First-principles data

formula	system	functional	remark	charge state with the lowest formation energy [e]
extra Rh atom in hydrogenated amorphous silicon carbide (SiC:H) with 42% H	Fermi energy at midgap	HSE06 on r2SCAN geometries	not checked against measurements; the glass is a bond-switching model; no lower charge was tried	-1
extra cobalt atom in a borosilicate glass with four B to 15 Si atoms	Fermi energy at midgap	HSE06 on r2SCAN geometries	not checked against measurements; the glass is a bond-switching model	1
ruthenium interstitial in amorphous HfSiO4	Fermi energy at midgap	PBEsol on r2SCAN geometries	not checked against measurements; a learned potential made the glass; this method may prefer other sites	1
copper interstitial in amorphous ZrSiO4	Fermi energy at midgap	r2SCAN+rVV10 on r2SCAN geometries	not checked against measurements; a learned potential made the glass	1
aluminum interstitial in amorphous In2O3	Fermi energy at midgap	DD-PBE0 on r2SCAN geometries	not checked against measurements; a learned potential made the glass	3
interstitial In in organosilicate glass (SiCOH) with a CH3/Si ratio of 2/3	Fermi energy at midgap	r2SCAN meta-GGA	not checked against measurements; the glass is a bond-switching model	1
cobalt interstitial in amorphous CaMgSi2O6	Fermi energy at midgap	PBEsol on r2SCAN geometries	not checked against measurements; a learned potential made the glass	2
copper interstitial in amorphous ZrO2	Fermi energy at midgap	r2SCAN+rVV10 on r2SCAN geometries	not checked against measurements; a learned potential made the glass	1